Computed values

r2SCAN predicts that BaZn2O3 (Cmc21) has a V/N of 15.0 Å3/atom.